First-principles data

clean Si(100)-p(2×2) (buckled dimers) + 3.4 HBr/nm², recoil ejection of Br from the surface, momentum imparted along the outward normal to the topmost atom, Br, held to the surface by 1 Br-Si bond, 1.18 nm² surface cell at 0 K
functional: r2SCAN molecular dynamics
remark: not checked against measurements
outward kinetic energy of escaped bromine (estimated, 5.01 eV recoil): 0.17 eV
outward kinetic energy of escaped bromine (estimated, 5.409 eV recoil): 0.71 eV

initially bare Cu(111), then modified (added Br: 9.1 per nm²), recoil ejection of Br from the surface, kick along the outward normal to the Br atom, which has 1 Br-Cu bond to the surface and is outermost, 0.66 nm² cell at 0 K
functional: r2SCAN molecular dynamics
remark: not checked against measurements
outward kinetic energy of escaped bromine (estimated, 2.922 eV recoil): 0.05 eV
outward kinetic energy of escaped bromine (estimated, 3.59 eV recoil): 0.90 eV